Calculated properties

Calculations on a C atom (in a molecule with no bond to the surface; bonded to 3 C) of intact adsorbed benzaldehyde on amorphous SiO2 surface with OH at an areal density of 4.1 nm⁻² (adsorbed at a surface density of 0.69 × 10¹⁴ per cm²) with HSE06 ΔSCF on r²SCAN+rVV10 geometries (remark: not checked against measurements; one small patch, and a learned potential made the glass; the surface is metastable, as it has a lower form; at best metastable, as a reacted form is lower) yield a core-level C 1s binding-energy shift (relative to C bonded to 3 C in gaseous benzaldehyde) of -0.08 eV.